K2MnCl6 [Fm-3m], double counting: following, kelvin: 600 by PBEsol+DMFT at 600 K → magnetic-ion contribution to the states at the poorer edge of that gap 13 %
Mn2Te3O8 [C2/c, monoclinic] by PBEsol+DMFT at 600 K → magnetic-ion contribution to the states at the poorer edge of that gap 1 %
ZnCr2S4 [Imma, orthorhombic], double counting: following, kelvin: 600 by PBEsol+DMFT at 600 K → magnetic-ion contribution to the states at the poorer edge of that gap 34 %
K2LiMoCl6 [R3, rhombohedral], double counting: following, kelvin: 600 by PBEsol+DMFT at 600 K → magnetic-ion contribution to the states at the poorer edge of that gap 78 %
Sr3Fe2O4Cl2 [I4/mmm] by PBEsol+DMFT at 600 K → magnetic-ion contribution to the states at the poorer edge of that gap 77 %
BaCu2O3 [Cmmm, orthorhombic], double counting: following, kelvin: 600 by PBEsol+DMFT at 600 K → magnetic-ion contribution to the states at the poorer edge of that gap 58 %
K2FeO3 [Cmcm, orthorhombic], double counting: following, kelvin: 600 by PBEsol+DMFT at 600 K → magnetic-ion contribution to the states at the poorer edge of that gap 0.0 %
Sr2MnRuO6 [I4/m, tetragonal], double counting: following, kelvin: 600 by PBEsol+DMFT at 600 K → magnetic-ion contribution to the states at the poorer edge of that gap 12 %
Tl3CoCl5 [I4/mcm] by PBEsol+DMFT at 600 K → magnetic-ion contribution to the states at the poorer edge of that gap 34 %
spinel CdFe2O4 [Fd-3m, cubic] by PBEsol+DMFT at 600 K → magnetic-ion contribution to the states at the poorer edge of that gap 0.0 %
PdCrCl6 [P2/c, monoclinic] by PBEsol+DMFT at 600 K → magnetic-ion contribution to the states at the poorer edge of that gap 39 %
spinel ZnFe2O4 [Fd-3m], double counting: following, kelvin: 600 by PBEsol+DMFT at 600 K → magnetic-ion contribution to the states at the poorer edge of that gap 43 %
Li2CrO3 [C2/c, monoclinic], double counting: following, kelvin: 600 by PBEsol+DMFT at 600 K → magnetic-ion contribution to the states at the poorer edge of that gap 68 %
Na2MgFeO4 [P2/c, monoclinic], double counting: following, kelvin: 600 by PBEsol+DMFT at 600 K → magnetic-ion contribution to the states at the poorer edge of that gap 42 %
Ra2NiRhO6 [Fm-3m, cubic], double counting: following, kelvin: 600 by PBEsol+DMFT at 600 K → magnetic-ion contribution to the states at the poorer edge of that gap 25 %
Tl3V2Br9 [P63/mmc, hexagonal], double counting: following, kelvin: 600 by PBEsol+DMFT at 600 K → magnetic-ion contribution to the states at the poorer edge of that gap 78 %
KLiMnS2 [I-4m2, tetragonal] by PBEsol+DMFT at 600 K → magnetic-ion contribution to the states at the poorer edge of that gap 32 %
Ba2MnRhO6 [C2/m, monoclinic], double counting: following, kelvin: 600 by PBEsol+DMFT at 600 K → magnetic-ion contribution to the states at the poorer edge of that gap 0.0 %
Sr3Ni2O5 [Immm, orthorhombic], double counting: following, kelvin: 600 by PBEsol+DMFT at 600 K → magnetic-ion contribution to the states at the poorer edge of that gap 49 %
Ba2MnAs2 [Ibam], double counting: following, kelvin: 600 by PBEsol+DMFT at 600 K → magnetic-ion contribution to the states at the poorer edge of that gap 1 %
La2NiTcO6 [P21/c, monoclinic], double counting: following, kelvin: 600 by PBEsol+DMFT at 600 K → magnetic-ion contribution to the states at the poorer edge of that gap 62 %
V2O3 [C2/c], double counting: following, kelvin: 600 by PBEsol+DMFT at 600 K → magnetic-ion contribution to the states at the poorer edge of that gap 0.0 %
MgMnS2 [R-3m, rhombohedral], double counting: following, kelvin: 600 by PBEsol+DMFT at 600 K → magnetic-ion contribution to the states at the poorer edge of that gap 0.0 %
NaNiO2 [Cmcm], double counting: following, kelvin: 600 by PBEsol+DMFT at 600 K → magnetic-ion contribution to the states at the poorer edge of that gap 52 %
LiLa2CoO6 [R-3], double counting: following, kelvin: 600 by PBEsol+DMFT at 600 K → magnetic-ion contribution to the states at the poorer edge of that gap 50 %
Sr2NiTaO6 [C2/c, monoclinic], double counting: following, kelvin: 600 by PBEsol+DMFT at 600 K → magnetic-ion contribution to the states at the poorer edge of that gap 0.0 %
Cr2SiO4 [Fddd, orthorhombic], double counting: following, kelvin: 600 by PBEsol+DMFT at 600 K → magnetic-ion contribution to the states at the poorer edge of that gap 79 %
Li4CoPtO6 [C2, monoclinic], double counting: following, kelvin: 600 by PBEsol+DMFT at 600 K → magnetic-ion contribution to the states at the poorer edge of that gap 0.0 %
K2ZnMn2O7 [P-421m, tetragonal], double counting: following, kelvin: 600 by PBEsol+DMFT at 600 K → magnetic-ion contribution to the states at the poorer edge of that gap 57 %
Ba2CoRuO6 [P-3m1], double counting: following, kelvin: 600 by PBEsol+DMFT at 600 K → magnetic-ion contribution to the states at the poorer edge of that gap 35 %
MnRuBr6 [C2], double counting: following, kelvin: 600 by PBEsol+DMFT at 600 K → magnetic-ion contribution to the states at the poorer edge of that gap 72 %
Pb2CoWO6 [C2/m, monoclinic] by PBEsol+DMFT at 600 K → magnetic-ion contribution to the states at the poorer edge of that gap 5 %